First-principles data

When a substitutional phosphorus impurity at the nitrogen site (site 2 of 4) in Ga5AlN4As2 [Cm] (1 of 12 replaced) is calculated with SevenNet-l3i5+D3(BJ) (machine-learned potential), the ΔE_sub is 0.16 eV.

When Pb2CdS2Se (010) [P1] (8.4 Å thick film) is calculated with GAM, the CBM depth below vacuum is 3.58 eV.

When a neutral phosphorus antisite on the gallium site (site 6 of 8) in Ga4PAs3 [P3m1] (pure-element reservoirs, 48-atom supercell) is calculated with r2SCAN+D3(BJ) (remark: doubtful: it includes the strain energy of another functional's geometry), the formation energy E_f is 2.81 eV.

We ran B1WC on InGa3Al4Sb7As [P1] and found that its theoretical bandgap is 0.82 eV.

When the (110) surface of Mn2Ta2O7 [C2/m] (10.5 Å film) is calculated with r²SCAN (remark: not the ground state), the E_vac − E_VBM is 5.87 eV.

When a film with its surfaces parallel to the (100) planes of MnNi4Ge (ca. 11 Å thick, in the ordered crystal's own setting, outermost Ni sites occupied by Fe) is calculated with HSE06 (remark: doubtful), the electron work function is 3.76 eV.

We ran r2SCAN+D3(BJ) on Ti5Ru6As (001) [Immm] (6.4 Å thick film) and found that its density of states within about 0.2 eV of the Fermi energy is 0.721 states/eV per atom.

We ran r²SCAN on a neutral zirconium vacancy (14-fold site) in Zr6RhAs2 [P31m] (27-atom simulation cell) and found that its largest host-atom relaxation distance is 0.249 Å.